Simulation summary

amorphous InGaZnO$_{4}$, Zn atom (bonded to 4 O; 3.84 Å from the defect) at an O vacancy holding one H (charge -1; as H on metal; the missing O was bonded to 1 In and 2 Zn; nearest metals Zn at 1.9 Å, In at 2.2 Å, Zn at 2.4 Å, Ga at 3.0 Å and Zn at 3.5 Å) by DFT-r2SCAN (remark: not checked against measurements; a learned potential made the glass; metals trap two of the electrons, and in HSE06 such forms are almost never as stable as charge +1; without the cell's charged background, about 0.2 eV higher per unit of positive charge; with the core hole its sign may differ) -> initial-state Zn 1s binding-energy shift (relative to its element's mean in the defect-free film) 0.14 eV, initial-state Zn 1s binding-energy shift (relative to the same atom without the defect) 0.08 eV